Within RPBE on rescaled PBEsol geometries, a free-standing (110) slab, 1.2 nm thick, of AlCo in Pm3̄m (slab of 6 atomic layers, ordered Cl adlayer (8.9 atoms/nm²) on the top surface, 300 K, transport along [001]) (remark: not checked against measurements; the adsorbed atoms are so close that they probably repel and overlap) is found to have a width-normalized ballistic conductance at ΔE_F = -0.2 eV of 12.5 G₀/nm, a width-normalized ballistic conductance at ΔE_F = -0.1 eV of 10.8 G₀/nm, a width-normalized ballistic conductance at ΔE_F = +0.1 eV of 7.93 G₀/nm and a width-normalized ballistic conductance at ΔE_F = +0.2 eV of 7.64 G₀/nm.

Within RPBE//rev-vdW-DF2, the H-transfer step from adsorbed CH₃CC to the Mo(111) surface, CH₃CC* → CH₂CC* + H* is found to have an activation energy from the adsorbed reactant of 0.47 eV.

Within rev-vdW-DF2, the reaction HCl* → Cl* + H* on Si-terminated CoSi2(111) precovered with 10.8 O per nm² (1.12 nm² cell) (remark: this method missed its lab check on clean surfaces' barriers; the layer has a lower arrangement that the search missed; the surface itself rearranges; the layer rearranges into a lower form than its reference; may include a further rebuilding of the surface; only an estimate, as no saddle converged; a reactant or product has no intact minimum) is found to have an apparent activation energy relative to the gas-phase reactant of -0.28 eV and a ΔE_a,app (covered − clean), with gas-phase reference states of -0.27 eV.

Within r2SCAN, an O atom (bonded to 1 Ga and 2 Zn; 1.49 Å from the defect) at interstitial H (charge -1; as a hydroxyl; nearest metals Ga at 2.4 Å, Zn at 2.5 Å, In at 2.6 Å, Zn at 2.7 Å and Ga at 3.1 Å) in In-Ga-Zn oxide (amorphous, 2:1:1 metal atomic ratio) (remark: such values missed their lab check; a learned potential made the glass; metals trap two of the electrons, and in HSE06 such forms are almost never as stable as charge +1; includes a lasting rearrangement of the glass) is found to have an electric quadrupole coupling constant C_Q of the O-17 nucleus of 3.69 MHz and an EFG asymmetry parameter η of 0.83.

Ru hopping between interstitial positions in zincblende SiC (path: the lowest for long-range travel, charge +2) was studied in PBEsol (remark: not checked against measurements), where its migration barrier E_m equals 2.97 eV.

A C atom (bonded to 3 H and Si; one of 3 alike) of intact adsorbed SiMe3(NMe2) on clean TiN(100) (coverage = 0.86/nm2) was studied in r2SCAN on r2SCAN+rVV10 geometries (remark: the hole is probably overscreened in this small cell), where its Bader atomic charge q(C) in the core-hole final state, hole charge counted equals -1.50 e and its number of electrons gained by the adsorbate on core-hole formation from Bader analysis, which overestimates the charge transfer equals 0.56.

Within r2SCAN, interstitial H in amorphous In-Ga-Zn oxide (In:Ga:Zn = 4:2:3) (charge +1, as a hydroxyl whose O is bonded to In at 2.23 Å, In at 2.26 Å, In at 2.31 Å, with the next O 1.82 Å from H) (remark: a learned potential made the glass; this method's wavenumbers just missed their lab check) is found to have a harmonic wavenumber of the O–H stretching mode of 3156 cm⁻¹, an oxygen–hydrogen bond length of 0.995 Å and a Bader charge of H of 0.61 e.

Within binary-encounter-Bethe (BEB) theory on Hartree-Fock orbitals with an ωB97M-V threshold, gaseous MoH2F4 (name: tetrafluorodihydridomolybdenum) (remark: not checked against measurements; Hartree-Fock's electronic state may differ from DFT's) is found to have a k_iz (Maxwellian, T_e = 2 eV) of 2.7e-17 m³/s, a k_iz (Maxwellian, T_e = 3 eV) of 3.6e-16 m³/s, a k_iz (Maxwellian, T_e = 5 eV) of 3.9e-15 m³/s and a k_iz (Maxwellian, T_e = 10 eV) of 3.2e-14 m³/s.

Within r2SCAN + harmonic transition-state theory, a regular Si-O bond near the interface of nitrided SiO2 on 4H-SiC(11-20) (0.7 Å into the amorphous SiO2 from interface 1, total charge 0, reaction: Si-O + H2 → Si-H + H-O) (remark: one path at one site in one model; only H's modes are counted; no tunnelling; not checked against measurements) is found to have a factor by which the forward reaction is faster with hydrogen than with deuterium at 125 °C of 1.6, a factor by which the forward reaction is faster with hydrogen than with deuterium at 400 °C of 1.8, a k_r,H/k_r,D at 125 °C of 4.0 and a k_r,H/k_r,D at 400 °C of 2.5.

Within HSE06 on r2SCAN geometries, an O atom (bonded to 2 In and 2 Ga; 2.71 Å from the defect) at an O vacancy (charge 0; the missing O was bonded to 1 In and 2 Ga; nearest metals Ga at 1.2 Å, In at 1.9 Å, Ga at 2.1 Å, Ga at 3.3 Å and Zn at 3.4 Å) in In-Ga-Zn oxide (amorphous, 2:1:2 metal atomic ratio) (remark: such values missed their lab check; a learned potential made the glass; it may ionize in a larger cell) is found to have an electric quadrupole coupling constant C_Q of the O-17 nucleus of -3.00 MHz.

Within r2SCAN+rVV10, baddeleyite-type TiO2 with 3 Zr for Ti in 8 formula units (one SQS supercell relaxed to zero stress, P1 symmetry) (remark: not checked against measurements; the baddeleyite-type cell's phonons weren't tested) is found to have a mean Zr–X distance (X = bonded atom) of 2.114 Å, a Zr effective coordination number of 6.6, a mean Ti–X distance (X = bonded atom) of 1.979 Å and a Ti effective coordination number of 5.8.

ZnO (P63mc) with Hf on 2.08% of the Zn sites (8.8×10²⁰ cm⁻³) (periodic array of neutral dopants, at the undoped r2SCAN lattice) was studied in r2SCAN (remark: not checked against measurements), where its mean lattice strain Δa/a on cell relaxation equals 0.400 %, its Δc/c upon cell relaxation equals 0.377 %, its linear strain transverse to c on releasing the cell constraint equals 0.412 %, its (Δa/a)/N_dopant equals 4.54 Å^3 and its computed band gap change due to dopant-induced lattice strain alone equals -0.017 eV.